Calculated properties

Crystal; Case; Method; Remark; Infrared intensity I⊥ (per cell, field perpendicular to the surface plane) [km/mol]
Cl-terminated Si(001)-(2×1); band of the Ge-Cl stretch of Cl bonded to Ge (one mode per cell) at the reacting site before the step SiCl2(g) + Cl* → SiCl3* (at a surface Ge atom next to Si), 2.4 nm² supercell; rev-vdW-DF2; not checked against measurements; 7.6
β-phase Si₃N₄ (0001) surface with areal densities of 6.0 NH₂/nm² and 6.0 NH/nm²; "band of the Si-N stretch of NH2 bonded to Si (mixed with the motion of the slab's own bonds; 3 modes per cell) at the reacting site before the step N-H* + MoCl5 → N-MoCl4* + HCl, 1.5 nm² supercell"; DFT (PBEsol); not checked against measurements; 26
hydroxylated α-Al2O3(0001), with 15.3 bridging OH per nm²; band of the Mo-O stretch of O bonded to Al and Mo (one mode per cell) at the reacting site after the step O-H* + MoF6 → O-MoF5* + HF, 1.4 nm² cell; r²SCAN+rVV10; "not checked against measurements; the product may have lower forms"; 180
Q³ α-cristobalite SiO₂(101) surface (4.9 SiOH nm⁻²); "band of the Si-O stretch of O bonded to Hf and Si (mixed with the Hf-O stretch of O bonded to Hf and Si; one mode per cell) at the reacting site before the step Hf-O-H* + HfCl4 → Hf-O-HfCl3* + HCl (earlier: HfCl4 binds at O-H and loses Cl as HCl, then H2O replaces the grafted group's Cl with OH, releasing HCl (three times)), 1.6 nm² supercell"; rev-vdW-DF2; not checked against measurements; 420
amorphous HfO₂ slab bearing 6.7 OH per square nanometer of surface; "band of the bend of OH bonded to two Hf (the 3rd highest in wavenumber of 5 such; 3 modes per cell), 1.2 nm² supercell"; r²SCAN+rVV10; "not checked against measurements; one small patch, and a learned potential made the glass"; 24
GaN(0001), with NH2 on three in four of the top Ga atoms and NH3 on the rest; "band of the torsion of NH2 bonded to Ga (the highest in wavenumber of 4 such; one mode per cell), 1.0 nm² cell"; DFT (PBEsol); "not checked against measurements; the slab has an unscreened polarization field"; 40
SiC(112̄0) (4H polytype, otherwise H-capped); "band of the rock of SiH3 bonded to C (mixed with the motion of the slab's own bonds; the lower in wavenumber of 2 such; one mode per cell) at the reacting site after the step SiH4(g) → SiH3* + H* (at two bonded surface atoms (bare Si and bare C)), 1.1 nm² supercell"; DFT (PBEsol); "not checked against measurements; the product may have lower forms; less sure, as it couples to atoms that were held"; 0.9
otherwise H-terminated Si₀.₅Ge₀.₅(001)-(2×1); "band of the rock of SiH3 bonded to Si (mixed with the motion of the slab's own bonds; 4 modes per cell) at the reacting site after the step Si2H6(g) → SiH3* + SiH3* (at the two atoms of one dimer (bare Si and bare Si)), 2.5 nm² supercell"; rev-vdW-DF2; "not checked against measurements; the product may have lower forms"; 1.0
dimerized Ge(100)-(2×1) slab with one Ge–OH and one Ge–H bond per dimer (all Ge–OH on the same side of the row); band of the bend of OH bonded to Ge (2 modes per cell) at the reacting site after the step O-H* + MoO2Cl2 → O-MoO2Cl* + HCl, 1.3 nm² supercell; DFT (PBEsol); "not checked against measurements; the product may have lower forms"; 27
AlN(101̄0) with all Al on-top sites singly occupied by OH and all N on-top sites by H; band of the bend of NH bonded to three Al (10 modes per cell), 0.9 nm² supercell; DFT (PBEsol); not checked against measurements; 16
hydroxylated β-Ga2O3(010), with 5.8 terminal OH and 5.8 bridging OH per nm²; band of the O-H stretch of hydrogen-bonded OH bonded to Ga (2 modes per cell), 1.4 nm² cell; r²SCAN+rVV10; "not checked against measurements; noisy force constants"; 24